Q: What does PBE give for geikielite (MgTiO3) (R-3) (remark: doubtful)?
A: The unit-cell edge length c is 14.03 Å.
In the lab, it shows a = 5.054, c = 13.905 Å (geikielite, powder, 298 K, after cooling from 890 C, X-ray diffraction).

Task: estimate the r2SCAN result for the (001) surface of LiNiO2 (I41/amd) (6.2 Å film).
Answer: work function Φ 5.02 eV

Task: estimate the PET-OMat-S (machine-learned potential) result for the point defect Va_{N}⁰ (site 4 of 6) in InGa₂Al₃N₆ (P3m1) (36-atom simulation cell, with respect to the elemental phases).
Answer: energy of formation 2.45 eV

Q: What does r2SCAN give for orthorhombic calcium zirconate (Pnma) (remark: doubtful: it includes the strain energy of another functional's geometry)?
A: The formation energy is -3.64 eV/atom.
Experiment gives it a formation enthalpy of -1766.9 kJ/mol (perovskite, 298.15 K).

Task: estimate the r2SCAN result for HfTi₃Si₈ (C222).
Answer: DOS within ~0.4 eV of EF 0.307 states/eV per atom

Task: estimate the PBE result for Nb₂CN (010) (C2/m) (4.7 Å thin film).
Answer: DOS within ~0.2 eV of EF 0.597 states/eV per atom

Q: What does WC give for the (10-10) surface of w-BN (P63mc) (4.4 Å film)?
A: The ionization potential is 5.79 eV.

Task: estimate the PBE result for the point defect Va_{Cu}⁰ in BiCuSeO (P4/nmm) (32-atom simulation cell, with respect to the elemental phases).
Answer: energy of formation 0.12 eV